DFT results

Q: What does r2SCAN+rVV10 give for polar orthorhombic (Pca21) ZrO2 with Ta on 6.25% of the cation sites and N on 3.12% of the anion sites (zero stress, single Zr30Ta2O62N2 SQS, homogeneous polarization switching via the tetragonal phase)?
A: The volume per cation site (at the transition state) is 33.87 Å³ and the calculated band gap (at the transition state) is 4.02 eV.